{"compound": "TiMoN2", "space_group": "Amm2", "system": "keeping the WMoN2 lattice", "method": "DFT (r2SCAN)", "mean density of states in a window of roughly ±0.2 eV centred on E_F [states/eV per atom]": 0.177}
{"compound": "Hf6TaNbAl4", "space_group": "C2/m", "method": "PET-OMAD-S (machine-learned potential)", "isotropic shear modulus μ (Hill approximation) [GPa]": 52.48, "E_Hill [GPa]": 137.2, "maximum zone-centre vibrational frequency of the computational cell [1/cm]": 307.2, "alloy formation enthalpy from the P-3m1 parent compounds Hf3NbAl2 and Hf3TaAl2 [meV/atom]": -0.144, "ν_H": 0.307, "aggregate compressional wave velocity V_P [km/s]": 4.194}
{"compound": "CaGe2O5", "space_group": "P-1", "method": "DFT (r2SCAN)", "mean electronic dielectric constant ε_∞": 3.545, "orientationally averaged refractive index in the long-wavelength limit": 1.883}
{"compound": "BeZnSn2As4", "space_group": "I-4", "system": "on the lattice of BeCdSn2As4", "method": "AK13", "theoretical band gap [eV]": 0.9}
{"compound": "ZrCu6Al", "space_group": "P4/mmm", "system": "keeping the ZrNi6Al lattice", "method": "rMS-RPBEl", "mean density of states in a window of roughly ±0.2 eV centred on E_F [states/eV per atom]": 0.509}
{"compound": "NbMoSe3Te", "space_group": "P3m1", "system": "(0001) in-plane biaxial strain of -2%", "method": "r²SCAN+D3(BJ)", "strain component in the direction normal to (0001) [%]": 0.918}
{"compound": "Ag2CdPbO4", "space_group": "I-42m", "method": "AM05", "mean density of states in a window of roughly ±0.4 eV centred on E_F [states/eV per atom]": 0.453}
{"compound": "MgCuTe2", "space_group": "Amm2", "method": "DFT (PBEsol)", "remark": "without LO-TO splitting", "highest phonon wavenumber at q = 0 (without LO–TO splitting) [1/cm]": 258}
{"compound": "BaZrN2", "space_group": "P4/nmm", "method": "DFT (r2SCAN)", "E_form [eV per atom]": -1.5}
{"compound": "Pd2AgZn", "space_group": "P-1", "method": "SG4", "mean density of states in a window of roughly ±0.4 eV centred on E_F [states/eV per atom]": 0.453}
{"compound": "TiGeO4", "space_group": "Cmmm", "method": "mBEEF", "theoretical band gap [eV]": 1.8}
{"compound": "VWIrAu", "space_group": "Pmmm", "method": "DFT (PBEsol)", "mean density of states in a window of roughly ±0.2 eV centred on E_F [states/eV per atom]": 0.688, "⟨v_F⟩ [10⁵ m/s]": 3.876, "isotropic shear modulus μ (Hill approximation) [GPa]": 145.8, "E_Hill [GPa]": 374.0, "direction-averaged Drude plasma frequency [eV]": 5.209, "direction-averaged ρλ [10⁻¹⁶ Ω m²]": 9.871}